Calculated properties

Nb4Ag3 (space group P6/mmm) by r²SCAN → electronic DOS in a window of about ±0.4 eV centered on the Fermi energy 0.910 states/eV per atom
CrFeAs (space group P-62m), Ni replacing Cr (Ni_Cr), 1 in every 9 substituted by HSE (remark: not the ground state) → electronic DOS in a window of about ±0.4 eV centered on the Fermi energy 0.233 states/eV per atom, spin polarization near EF -6.58 %, total spin magnetic moment of the cell 43.22 μ_B, maximum spin magnetic moment on a single atom 3.201 μ_B
CaAg2SnGe (space group Cmcm) by r²SCAN → electronic DOS in a window of about ±0.4 eV centered on the Fermi energy 0.332 states/eV per atom, formation energy referenced to the I4/mmm phases of CaAg2Ge2 and CaAg2Sn2 12.85 meV per atom
Mn3Ir2Se8 (space group C2/m) by r2SCAN+rVV10 (remark: not the ground state) → electronic DOS in a window of about ±0.4 eV centered on the Fermi energy 0.282 states/eV per atom, spin polarization near EF 49.86 %, maximum spin magnetic moment on a single atom 4.493 μ_B
Y6As2SbBi3 (space group P-1), neutral Y vacancy (next to 3 As and 3 Bi), 36-atom cell by HISS → electronic DOS in a window of about ±0.4 eV centered on the Fermi energy 0.197 states/eV per atom
Sc4Ru2NiGa (space group R-3m), neutral Ga vacancy, 32-atom cell by r²SCAN → electronic DOS in a window of about ±0.4 eV centered on the Fermi energy 0.510 states/eV per atom
paolovite (Pd2Sn) by MS-B86bl → electronic DOS in a window of about ±0.4 eV centered on the Fermi energy 0.345 states/eV per atom
Sr2MgAg3Bi4 (space group C222), Hf replacing Sr (Hf_Sr), 1 in every 6 substituted by r²SCAN → electronic DOS in a window of about ±0.4 eV centered on the Fermi energy 0.188 states/eV per atom
Y6AsSe5 (space group C2/m), neutral As antisite on the Se site (As_Se) (site 2 of 3), calculated in a cell of 36 atoms by HSE → electronic DOS in a window of about ±0.4 eV centered on the Fermi energy 0.375 states/eV per atom
NbW3Si8 (space group P4/mmm) by LDA → electronic DOS in a window of about ±0.4 eV centered on the Fermi energy 0.204 states/eV per atom
AmBi (space group R-3m), Pb replacing Bi (Pb_Bi), 1 in every 14 substituted by BEEF-vdW → electronic DOS in a window of about ±0.4 eV centered on the Fermi energy 1.994 states/eV per atom, total spin magnetic moment of the cell 0.000 μ_B, maximum spin magnetic moment on a single atom 6.589 μ_B
Zr6N5O (space group C2/m) by BEEF-vdW → electronic DOS in a window of about ±0.4 eV centered on the Fermi energy 0.362 states/eV per atom
TaW3S2Se6 (space group Pm), As replacing Se (As_Se) (site 5 of 6), 1 in every 12 substituted by LDA → electronic DOS in a window of about ±0.4 eV centered on the Fermi energy 0.430 states/eV per atom
α-stannous oxide (space group P4/nmm), Tl replacing Sn (Tl_Sn), doped with 5% thallium by r2SCAN+rVV10 → electronic DOS in a window of about ±0.4 eV centered on the Fermi energy 0.071 states/eV per atom
Na2Ba6PN (space group P-3m1) by r²SCAN → electronic DOS in a window of about ±0.4 eV centered on the Fermi energy 0.863 states/eV per atom, formation energy referenced to the P63/mmc phases of NaBa3N and NaBa3P 29.97 meV per atom
MgAlB4 (space group P6/mmm), Sn substituting for Al, 1 in 4 by r²SCAN → electronic DOS in a window of about ±0.4 eV centered on the Fermi energy 0.085 states/eV per atom
Ti5Ru6Al (space group Immm), neutral vacancy on the Ti sublattice (V_Ti) (site 1 of 3), calculated in a cell of 24 atoms by GGA-PBEsol → electronic DOS in a window of about ±0.4 eV centered on the Fermi energy 0.603 states/eV per atom
MgTi2CuZn2CdSi2 (space group Amm2) by GGA-PBEsol → electronic DOS in a window of about ±0.4 eV centered on the Fermi energy 0.518 states/eV per atom, formation energy referenced to the Amm2 phases of Mg3CuZn2CdSi2 and Ti3CuZn2CdSi2 -18.85 meV per atom
Nb6PtAl (space group Pm-3) by r²SCAN → electronic DOS in a window of about ±0.4 eV centered on the Fermi energy 1.133 states/eV per atom
IrPt4NiSi4 (space group Pm) by HSE → electronic DOS in a window of about ±0.4 eV centered on the Fermi energy 0.303 states/eV per atom
Ti2IrGe2 (space group C2/m) by r²SCAN → electronic DOS in a window of about ±0.4 eV centered on the Fermi energy 0.585 states/eV per atom
NbVCu2Ge4 (space group P4mm), neutral vacancy on the Cu sublattice (v_Cu), calculated in a cell of 32 atoms by r²SCAN → electronic DOS in a window of about ±0.4 eV centered on the Fermi energy 0.283 states/eV per atom
Mo3VS3Te5 (space group P1) by r²SCAN → electronic DOS in a window of about ±0.4 eV centered on the Fermi energy 0.310 states/eV per atom
GaSb (gallium antimonide) (space group Fm-3m) by GGA-PBEsol → electronic DOS in a window of about ±0.4 eV centered on the Fermi energy 0.525 states/eV per atom